Computed values

Formula	Case	Functional	Remark	Ground-state Bader charge of W [e]	Bader atomic charge q(W) in the core-hole final state, hole charge counted [e]	Ground-state spin moment on the tungsten atom [Bohr magnetons]	W local spin moment in the core-ionized state [Bohr magnetons]	Full span of initial-state W 4f7/2 XPS shifts within the set of like atoms (highest − lowest) [eV]
clean W(110) surface	surface W atom (bonded to 10 W, and to F of the adsorbate; level with the adsorbate-free surface's top heavy atom; one of 8 alike) beside reacted MoF6 (split into F4Mo (on W) and 2 × F (on W)), surface coverage 0.88 nm⁻²	r2SCAN on r2SCAN+rVV10 geometries	other products may be lower	0.29	-0.30	0.00	-0.11	0.28